DFT results

Calculations on tricarbonyl(trimethylenemethane)ruthenium adsorbed on a full inhibitor layer of acetylacetone (enol) (bound by Hacac + OH* → C5H7O2* + H2O; 3.6 per nm²), less one molecule per cell, on amorphous Al2O3 with 7.2 OH per nm² (1.11 nm² cell, gas at 10 Pa) with transition-state theory on r²SCAN+rVV10 (remark: not checked against measurements; one patch of a glass that a learned potential made; the slab has a lower form; with estimated vibrations) yield a log10 θ_eq of the intact molecule at 250 °C, neglecting reactions of -10.1.
With rev-vdW-DF2, we obtain for a substitutional P impurity at a lattice site 2.2 Å beneath the (0001) surface of Ti (remark: magnetic, but relaxed without spin; run without spin, though it may be magnetic) a height h of P above the top atoms of the bare surface of -2.32 angstrom, a deviation of the phosphorus atom from the regular lattice position of 0.33 angstrom, a shortest P–Ti distance of 2.49 angstrom, a Bader effective charge of P of -1.84 e and a largest host-lattice atomic displacement u_max of 0.61 angstrom.
With HSE06 hybrid DFT, we obtain for N on O's site in amorphous Ga-Zn oxide (Ga:Zn = 1:1) (at an O site originally bonded to Ga at 1.79 Å, Zn at 1.90 Å, Zn at 1.95 Å, Fermi level at the conduction band minimum, against ½N2 and ½O2) (remark: a learned potential made the glass; not checked against measurements, and a related check on crystals missed; one site in one model) a formation energy at charge -1 of 3.58 eV.
With r²SCAN on r²SCAN+rVV10 geometries, we obtain for a surface Ru atom (bonded to 9 Ru, and to 2 C of the adsorbate; level with the adsorbate-free surface's top heavy atom; one of 3 alike) beside the adsorbed product of the step RuCp2 → Ru(C5H5)* + C5H5* on uncovered (0001) face of ruthenium (surface coverage 0.99 nm⁻²) (remark: the product may have lower forms) a Bader effective charge of ruthenium in the ground state of 0.09 e, a net Bader charge of the core-ionized ruthenium atom, core-hole charge included of -0.21 e and a spread of initial-state Ru 3d5/2 binding-energy shifts over like sites (maximum minus minimum) of 0.05 eV.
Calculations on a free-standing (111) slab of nonpolar orthorhombic (Pbcn) Hf0.5Zr0.5O2 with 4 cation layers (Miller indices referred to a 4.9 × 5.7 × 5.2 Å cell, alternating Hf and Zr planes, clean surface) with PBEsol on r²SCAN+rVV10 geometries (remark: not checked against measurements) yield a bulk energy of the parent phase with respect to monoclinic P21/c bulk of 146.2 meV per cation.
Calculations on rutile TiO2 with 2 Al for Ti and 1 O vacancy in 8 formula units (lowest arrangement found, (001) film at 0% biaxial strain, space group Cm, the ideal rutile cell's axes a ≤ b, single domain at 0 K and fixed strain) with DFT-LDA (remark: the same calculation in r2SCAN+rVV10 missed its lab check; r2SCAN+rVV10 missed a lab check of how strain shifts anatase's soft mode; undoped rutile TiO2 comes out much too soft) yield an induced polarization along the film normal at E = 1 MV/cm (softer bias polarity) of 5.97 μC/cm² and an electrostatic energy density stored at 1 MV/cm in the dielectrically softer direction along the film normal of 2.99 J/cm³.
Calculations on interstitial H in amorphous In-Ga-Zn oxide (In:Ga:Zn = 1:3:2) (168-atom sample no. 7, Fermi level at the conduction band minimum, against ½H2) with HSE06 (relaxed in HSE06) (remark: a learned potential made the glass; not checked against measurements) yield a formation energy of the energetically most favourable site, charge +1 of -0.46 eV, a formation energy of the charge -1 defect at its most stable site, with only hydrides counted in the -1 state of 0.27 eV and a formation energy of a hydroxyl with two nearby trapped electrons at the most stable site in charge state -1 of -0.23 eV.
Calculations on the reaction Al* + 3 F* + Sn(acac)2(g) → Al vacancy + AlF2(acac)(g) + SnF(acac)(g) at a top Al atom (originally bonded to 4 F and 2 O) on amorphous-phase AlOF (1.39 nm² supercell with the surface rebuilt) with r²SCAN+rVV10 (remark: this method missed its lab check on which materials etch; one site of one small amorphous model) yield an overall reaction energy per removed atom of 4.16 eV.
Calculations on adsorbed layer of C atoms on Al/Ir-terminated IrAl(110) (surface cell area 1.02 nm²) with RPBE//rev-vdW-DF2 (remark: not checked against measurements; the surface itself rearranges; at best metastable in rev-vdW-DF2) yield an E_f per adsorbate at 7.8 nm⁻² (average, referenced to CH4(g) and H2(g)) of 3.33 eV.
Calculations on the recoil ejection of H from the surface of H-terminated Si(110) (one H per surface Si atom) (single recoil event of 3.803 eV, outermost H knocked outward at 0° to the surface normal, 1 H-Si bond to the substrate, 1.25 nm² supercell at 0 K) with r²SCAN molecular dynamics yield an upward displacement of the H atom at 2.09 fs of 0.53 angstrom, an upward displacement of the H atom at 4.69 fs of 1.05 angstrom, an upward displacement of the H atom at 8.37 fs of 1.55 angstrom and an upward displacement of the H atom at 13.33 fs of 2.02 angstrom.
With ωB97X-D3(BJ), we obtain for the gas-phase reaction Si(CH3)3(NHSi(CH3)3) + Si(OH)3(Si(OH)3) → Si(CH3)3(Si(OH)3) + Si(CH3)3(NHSi(OH)3) (second reactant: a molecular model of an oxygen vacancy, which is an Si-Si bond; surface modeled: silica) an entropy change of the reaction at 298 K and 1 bar of 21.2 J/(mol K) and a ΣZPE(products) − ΣZPE(reactants) of -0.3 kJ mol⁻¹.
With binary-encounter-Bethe (BEB) theory on Hartree-Fock orbitals with an ωB97M-V threshold, we obtain for gaseous Ru(CO)(CNMe) (name: carbonyl(methyl isocyanide)ruthenium) (remark: not checked against measurements; Hartree-Fock's electronic state may differ from DFT's; a ground state's spin is unsure) a peak electron-impact TICS of 16.1 Å² and an electron energy at the ionization cross section maximum of 77 eV.
Calculations on the band of the Si-O stretch of OH bonded to Si (mixed with the motion of the slab's own bonds; one mode per cell) at the reacting site after the step O-H* + GaMe3 → O-GaMe2* + CH4 on hydroxylated (101) face of α-cristobalite SiO2 with 4.9 OH nm⁻² present as single silanols (cell area 1.6 nm²) with DFT (PBEsol) (remark: not checked against measurements; the product may have lower forms) yield an infrared band strength per cell for out-of-plane polarisation of 45 km/mol.
Calculations on gaseous Mg(NEtMe)(OH) (name: (ethylmethylamido)(hydroxo)magnesium) with binary-encounter-Bethe (BEB) theory on Hartree-Fock orbitals with an ωB97M-V threshold (remark: not checked against measurements) yield a peak electron-impact TICS of 15.0 Å² and an electron energy at the ionization cross section maximum of 74 eV.
With HISS, we obtain for V_O in a-In-Ga-Zn-O (In:Ga:Zn = 4:2:3) (remark: a learned potential made the glass; not checked against measurements) a σ(E_m,min) over sites, single vacancy hop, q = +2 of 0.35 eV.
With r2SCAN meta-GGA, we obtain for an O atom (bonded to 2 In and 2 Zn; to 2 In and 1 Zn without the defect; 3.32 Å from the defect) at interstitial H (charge -1; as a hydroxyl; nearest metals In at 2.5 Å, In at 2.7 Å, Zn at 2.8 Å, Zn at 2.8 Å and In at 2.9 Å) in amorphous 2:1:1 indium-gallium-zinc oxide (remark: such values missed their lab check; a learned potential made the glass; the structure isn't a minimum in HSE06; metals trap two of the electrons, and in HSE06 such forms are almost never as stable as charge +1; includes a lasting rearrangement of the glass) an electric quadrupole coupling constant C_Q of the O-17 nucleus of -1.72 MHz and an electric-field-gradient (EFG) asymmetry η of 0.68.
With PBEsol on rescaled r²SCAN geometries, we obtain for a chlorine interstitial (Cl_i) in ZrN in Fm-3m, no. 225 (host N forced off its site and replaced there by Cl, exposed to 1 bar Cl2 gas, compound formation suppressed) (remark: not checked against measurements; the small cell strains the interstitial, raising its energy) a common logarithm of the equilibrium Cl-to-host atom ratio in solid solution at 100 °C of -93.4, a common logarithm of the equilibrium Cl-to-host atom ratio in solid solution at 400 °C of -53.7 and a common logarithm of the equilibrium Cl-to-host atom ratio in solid solution at 800 °C of -35.3.
With transition-state theory with Eckart tunneling on CCSD(T)//ωB97X-D3(BJ), we obtain for the gas-phase ligand exchange HfCl4 + Si2H6 → HfHCl3 + SiH3SiH2Cl (remark: not checked against measurements; its basis overbinds saddles with such heavy atoms, so the barrier is probably too low) a common logarithm of the high-pressure limiting rate coefficient in cm³ molecule⁻¹ s⁻¹ at 100 °C of -30.9, a common logarithm of the high-pressure limiting rate coefficient in cm³ molecule⁻¹ s⁻¹ at 200 °C of -27.4, a common logarithm of the high-pressure limiting rate coefficient in cm³ molecule⁻¹ s⁻¹ at 300 °C of -25.1 and a common logarithm of the high-pressure limiting rate coefficient in cm³ molecule⁻¹ s⁻¹ at 400 °C of -23.5.
Calculations on the aqueous complexation reaction [MnF(H2O)5]⁺ + F⁻ = [MnF2(H2O)4]⁰ + H2O with r²SCAN-D4/SMD//B3LYP-D4 with 12 explicit outer waters (remark: the same calculation in ωB97M-V/SMD missed its lab check; the method's mean absolute error on like measurements is 1.9 log units) yield a common logarithm of the equilibrium binding constant at 25 °C of 1.1.
Calculations on tin at the aluminum position (Sn_Al) in CuAl2 in I4/mcm, no. 140 with optB86b-vdW on r²SCAN geometries (remark: not checked against measurements) yield a solution energy of Sn relative to bulk Sn and bulk Al of 0.57 eV.
With HSE06 hybrid DFT, we obtain for wurtzite Al0.75Sc0.25N with Zn on 6.25% of the cation sites and compensating vacancies on 2.08% of the N sites (stress-free, one quasi-random Al33Sc12Zn3N47 cell) a static dielectric constant perpendicular to c at fixed strain of 8.99 and a static dielectric constant parallel to c at constant strain, ε_∥^S of 11.50.
With RPBE//rev-vdW-DF2, we obtain for the reaction Co(CH2CHCH2)(CO)3(g) + 2/3 Si3H8(g) → CoSi2(s) + 1/2 C2H4(g) + C2H2(g) + 3 CO(g) + 19/6 H2(g) (remark: this method missed its lab check, putting depositions too far uphill) a reaction energy from total electronic energies of 2.89 eV, a free energy change of the reaction at 200 °C, 1 bar of each gas of -1.17 eV, a free energy change of the reaction at 300 °C, 1 bar of each gas of -1.91 eV and a free energy change of the reaction at 400 °C, 1 bar of each gas of -2.66 eV.
With r²SCAN + T-matrix and Boltzmann transport, we obtain for oxygen at the antimony position (O_Sb) in AlSb in F-43m, no. 216 (charge state -1, off-center O, free-carrier scattering neglected, defect concentration 1×10²⁰ cm⁻³) (remark: this method missed its lab check on dopants that give free carriers; the defect's scattering is probably a little low) a phonon thermal conductivity at 300 K with defect-induced force-constant changes but no mass difference of 11.0 W/mK.
Calculations on nitrogen at the carbon position complexed with oxygen at the carbon position (N_C–O_C) in 4H-SiC (4H structure, charge state +1, at the carbon site coordinated by 4 silicon atoms at 1.89 Å) with r2SCAN meta-GGA (remark: such values missed their lab check; the frozen core may make Si's shifts 10 to 20% too large) yield a Si 2p initial-state CLS (binding-energy scale, perfect-crystal reference) of one atom at a distance of 1.8 Å from the defect centre of 1.16 eV, an initial-state Si 2p BE shift vs. the perfect crystal (avg. of 2 atoms, 2.2 Å from defect center) of 0.69 eV, an initial-state Si 2p BE shift vs. the perfect crystal (avg. of 2 atoms, 2.5 Å from defect center) of 1.23 eV, a Si 2p initial-state CLS (binding-energy scale, perfect-crystal reference) of one atom at a distance of 3.1 Å from the defect centre of 0.64 eV and a Si 2p initial-state CLS (binding-energy scale, perfect-crystal reference) of one atom at a distance of 3.7 Å from the defect centre of 0.04 eV.
Calculations on wurtzite ZnO with Cd on 25% of the cation sites ((0001) film at -1% biaxial strain, one quasi-random Zn36Cd12O48 cell, single domain) with DFT-LDA (remark: the same calculation in r2SCAN+rVV10 missed its lab check; the gap is narrow, which makes responses unsure) yield an effective thin-film piezoelectric coefficient d33,f (substrate-clamped, along the surface normal) of 5.96 pm/V.
Calculations on cadmium at the indium position (Cd_In) in bixbyite In2O3 (ground-state structure at each charge state q) with DD-r²SCAN (remark: not checked against measurements) yield a V_rel (q = 0) of 2.5 Å3.
Calculations on the gas-phase reaction InCl2(NEtMe) → InCl(NEtMe) + Cl with ωB97M-V//PBE0-D3(BJ) (remark: not checked against measurements) yield a BDE at 298 K of 368.9 kJ mol⁻¹, a Gibbs energy change on reaction at 298 K and 1 bar of 322 kJ mol⁻¹, a Gibbs energy change on reaction at 500 K and 1 bar of 290 kJ mol⁻¹ and a Gibbs energy change on reaction at 700 K and 1 bar of 258 kJ mol⁻¹.
With RPBE//r²SCAN+rVV10, we obtain for the ligand transfer O* + SF4 → O-SF3* + F*, which hands F to a top Ti atom (originally bonded to 5 O) on anatase TiO2(101) without adsorbates (1.55 nm² surface cell) (remark: not checked against measurements) a product energy with respect to the separated reactants of -0.18 eV and a reaction energy ΔE = E(product) − E(separated reactants), most favorable site found of -0.18 eV.
Calculations on the Na–Cr pair (neutral atoms, isolated) (lowest potential curve found, separated-atom asymptote set to zero) with scalar-relativistic CCSD(T) (remark: not checked against measurements) yield a pair potential V(r) at r = 0.45 Å of 769.5 eV, a pair potential V(r) at r = 0.5 Å of 556.1 eV, a pair potential V(r) at r = 0.6 Å of 313.4 eV, a pair potential V(r) at r = 0.7 Å of 194.3 eV, a pair potential V(r) at r = 0.8 Å of 129.2 eV and a pair potential V(r) at r = 0.9 Å of 87.16 eV.
Calculations on an adatom of F on free-standing monolayer 1T-PtS2 with dielectric-dependent range-separated hybrid r²SCAN yield a preferred charge state when the Fermi level lies at the middle of the band gap of 0.00 e, an upper limit of the stable charge-state range of 1 e and a q_min (stable charge states) of -1 e.
With rev-vdW-DF2, we obtain for a 5-layer stack of WS2 in AbA BcB CaC AbA BaB stacking (site order: bottom to top, uppercase = anion) (remark: not checked against measurements) a vacuum-aligned VBM (upper-side vacuum) of -5.407 eV and a conduction band edge with respect to the vacuum level above the slab of -4.360 eV.
With PBEsol on HSE06 geometries, we obtain for germanium at the nitrogen position (Ge_N) in β-Si3N4 (charge 0, spin 1/2, on the N site with 3 Si at a mean 1.73 Å, about C3h symmetry, nucleus: Ge with 3 Si at 2.14 Å, part of the defect and with the most spin) (remark: this charge is never the stable one; the isotropic part lacks core polarization) an a_iso(⁷³Ge) of -11.4 MHz and a b(⁷³Ge) (hyperfine tensor with A∥ = a + 2b) of -32.8 MHz.